Computed values

Compound  Symmetry  System  experiment  Functional  Remark  Result
InAl5As2Sb4  P3m1  -  -  DFT-r2SCAN  -  harmonic mean of the directional hole effective masses 0.188 m₀
Ga3AlAs4  P3m1  +0.75% uniaxial strain along [0001]  Ga0.75Al0.25As (alloy, F-43m): band gap = 1.81 eV (film, 300 K, direct, reflectivity)  PBE+D3+SOC  -  calculated smallest valence-to-conduction band gap at the same k-point 0.566 eV
In7N2P3As2  Cm  -  -  WC  -  calculated band gap Eg 0.0 eV
Pb2TeO5  C2/c  -  -  HSE06@PBE  -  calculated smallest valence-to-conduction band gap at the same k-point 3.500 eV
MnAs4  P-1  -  -  DFT-PBEsol  -  density 6.633 g/cm3; average nearest-neighbor distance ⟨dNN⟩ 2.346 angstrom; a-axis lattice constant 5.517 angstrom; cell length b 6.206 angstrom; unit-cell edge length c 6.238 angstrom; average nearest-neighbor distance at the 4-coordinate As site 2.438 angstrom
NiCO3  R-3c  -1% uniaxial strain along [11-20]  -  DFT-r2SCAN  doubtful  harmonic mean of the directional hole effective masses 3.462 m₀
cesium copper oxide (CsCuO2)  Cmcm  under biaxial strain of -1.5% in the (001) plane  -  DFT-PBEsol  -  strain-induced change in total energy 2.423 meV per atom; avg. in-plane stress (+ = tension) -1.051 GPa
CeO  Fm-3m  -  -  DFT-r2SCAN  -  K0 159 GPa